Simulation summary

Mg₂PCl in P3m1, neutral P-site vacancy, pure-element reservoirs, 36-atom supercell | PBE+D3 (remark: doubtful: it includes the strain energy of another functional's geometry) | formation enthalpy 3.74 eV
NbTaAsP in Cm, neutral Nb-site vacancy (next to 4 As and 2 P), pure-element reservoirs, 36-atom supercell | PBE (remark: doubtful: it includes the strain energy of another functional's geometry) | formation enthalpy 3.20 eV
MgZn4O5 in R3m, neutral Zn vacancy (site 2 of 4), 30-atom cell, from the pure elements | PBEsol | formation enthalpy 5.52 eV
antifluorite diiridium phosphide, neutral P self-interstitial, supercell of 24 atoms, under phosphorus-rich conditions | MACE-MPA-0 (machine-learned potential) | formation enthalpy 2.82 eV
NbNiSi in F-43m, neutral Nb-on-Ni antisite, 24-atom cell, from the pure elements | r2SCAN+rVV10 (remark: doubtful: it includes the strain energy of another functional's geometry) | formation enthalpy 2.60 eV
Pt10HgPbSi2 in Pmmm, neutral Si vacancy, 28-atom cell, from the pure elements | PBE (remark: doubtful: it includes the strain energy of another functional's geometry) | formation enthalpy 3.70 eV
MoWSe₄ in Pmmn, neutral Se antisite on the Mo site, pure-element reservoirs, 24-atom supercell | MACE-MPA-0+D3(BJ) (machine-learned potential) | formation enthalpy 3.98 eV
FeKSe₂ in C2, neutral K-site vacancy, pure-element reservoirs, 32-atom supercell | r²SCAN | formation enthalpy 3.29 eV
NbZrBa₂O₆ in P4/mmm, neutral Ba-site vacancy, pure-element reservoirs, 30-atom supercell | SevenNet-0 (machine-learned potential) | formation enthalpy 2.45 eV
cubic dicadmium stannate, neutral Sn-site vacancy, pure-element reservoirs, 28-atom supercell | PBE (remark: doubtful: it includes the strain energy of another functional's geometry) | formation enthalpy 9.05 eV
ZnK₃H₅ in I4/mcm, neutral K-site vacancy (10-fold site), pure-element reservoirs, 36-atom supercell | MACE-MPA-0 (machine-learned potential) | formation enthalpy 1.42 eV
Ni₂YGe₂ in I4/mmm, neutral interstitial H, pure-element reservoirs, 25-atom supercell | r²SCAN (remark: doubtful: it includes the strain energy of another functional's geometry) | formation enthalpy 0.24 eV